DFT results

| compound | symmetry | theory | ωp [eV] | root-mean-square Fermi velocity [×10⁶ m/s] | ω_log [meV] | Allen–Dynes root-mean-square phonon frequency ω2 [meV] | λ⟨(ħω)²⟩ [meV²] | energy below which phonons contribute 50% of the EPC constant λ [meV] |
|---|---|---|---|---|---|---|---|---|
| beta-Sn | I41/amd | DFT-r2SCAN | 9.1 | 1.40 | 8.7 | 10 | 82 | 9.4 |